{"formula": "C vacancy near the SiO2/4H-SiC(0001) and (000-1) interfaces", "case": "1.3 Å into the 4H-SiC from interface 1, the Si face, (0001), of 4H-SiC against SiO2, at a site bonded to 4 Si", "xc": "HSE", "remark": "one site in one model; includes a wider rearrangement of the stack; this method missed its lab check", "effective electron correlation energy, U_eff, of the defect in charge state -1 [eV]": -0.16}
{"formula": "amorphous phase of In-Ga-Zn-O with 1:3:2 cation stoichiometry", "case": "Ga atom (bonded to 4 O; 3.85 Å from the defect) at an O vacancy holding two H (charge +2; as one H on metal and a hydroxyl; the missing O was bonded to 1 Ga and 3 Zn; nearest metals Ga at 1.7 Å, Zn at 2.1 Å, Zn at 2.2 Å, Zn at 2.7 Å and Ga at 3.0 Å)", "xc": "r²SCAN", "remark": "not checked against measurements; a learned potential made the glass; includes a lasting rearrangement of the glass; without the cell's charged background, about 0.2 eV higher per unit of positive charge; with the core hole its sign may differ", "initial-state chemical shift of the Ga 1s binding energy from its mean in the defect-free film [eV]": 0.22, "initial-state Ga 1s core-level binding energy shift relative to the same atom in the defect-free structure [eV]": 0.11}
{"formula": "CaCu5-type SrCu5", "sg": "P6/mmm", "case": "r2SCAN structure", "xc": "PBEsol + Boltzmann transport with a constant mean free path", "remark": "the same calculation in r2SCAN missed its lab check", "Hall carrier density at 295 K from the absolute value of the average Hall coefficient [×10²² cm⁻³]": 6.16, "Hall mobility μH at 295 K per nanometer of mean free path [cm² V⁻¹ s⁻¹]": 0.963}
{"formula": "beta-V2H", "sg": "C2/m", "case": "r2SCAN structure, axes b < a < c", "xc": "LAK", "remark": "the lattice has imaginary phonons at 295 K in one or more functionals", "ρλ product (constant mean free path, from the direction-averaged conductivity) [×10⁻¹⁶ Ω m²]": 7.05}